According to PBEsol (partly with r2SCAN force constants) + T-matrix and Boltzmann transport, Ti on In's site in wurtzite InN in P63mc (charge +1, no free-carrier scattering, 1e20 defects/cm³, averaged over directions) (remark: the same calculation in r2SCAN missed its lab check on dopants that give free carriers; the defect's scattering is probably a little low; from a small supercell, whose images affect the defect strongly; the host's gap nearly or wholly closes in this functional) has a κ_L (300 K, defect IFC perturbation only) of 78.2 W m⁻¹ K⁻¹. According to harmonic transition-state theory on optB88-vdW//rev-vdW-DF2, SiH2F2* dissociation to SiH2F* + F* over Si-terminated HfSi(210) (lattice constants b < c < a) (remark: the same calculation in rev-vdW-DF2 missed its lab check on barriers; no saddle, as the path falls straight to the products) has a base-10 logarithm of the forward reaction rate constant in s⁻¹ at 200 °C of 11.1, a base-10 logarithm of the forward reaction rate constant in s⁻¹ at 300 °C of 11.4, a base-10 logarithm of the forward reaction rate constant in s⁻¹ at 400 °C of 11.6, a 300 °C reverse rate constant per site at unit coverages, log10(k/s⁻¹) of 10.2 and a log10 of the fraction of gas-phase collisions with the surface that lead to reaction at 300 °C of 0.0. According to rev-vdW-DF2, the band of the C-C stretch of CH bonded to two C and Ru (one mode per cell) at the reacting site after the step O-H* + RuCp2 → O-Ru(C5H5)* + CpH on hydroxyl-covered (0001) face of alpha-Al2O3 with 15.3 bridged OH groups/nm² (1.4 nm² cell) (remark: such values missed their lab check in r2SCAN+rVV10; the product may have lower forms) has a band position (harmonic approximation) of 1087 1/cm. At the PBEsol on HSE06 geometries level, the Nb–vacancy complex (Nb(Hf)–V(O)) in monoclinic HfO2 (charge -2, spin 1/2, on the O site with 4 Hf at a mean 2.20 Å, about C1 symmetry, nucleus: O with 2 Hf at 2.01 to 2.02 Å and 1 Nb at 2.08 Å, 2.08 Å from the atom with the most spin) shows a ¹⁷O hyperfine coupling (A_xx + A_yy + A_zz)/3 of -1.98 MHz, a ¹⁷O anisotropic HFCC A_aniso (A∥ = A_iso + 2A_aniso) of -5.50 MHz and a ∫(ρ↑ − ρ↓) dV over the atom's Voronoi cell of 0.051 electrons.